First-principles data

HSE06 on r²SCAN geometries predicts that an In atom (with a share of the trapped electrons; neighbours O at 2.07, 2.15, 2.25 and 2.35 Å; nearest metal In at 2.80 Å; 2.66 Å from the defect) at interstitial H (charge -1; as a hydroxyl; nearest metals Ga at 2.4 Å, Ga at 2.5 Å, Zn at 2.5 Å, Ga at 2.6 Å and In at 2.7 Å) in a-InGaZnO4 cooled at a rate of 3 × 10¹² K/s (remark: such values missed their lab check, which had only other elements; a learned potential made the glass; metals trap two of the electrons, and in HSE06 such forms are almost never as stable as charge +1; includes a lasting rearrangement of the glass; the sign means little, as η is near 1) has a ¹¹⁵In NMR quadrupolar coupling parameter C_Q of -266 MHz and a η (EFG) of 0.87.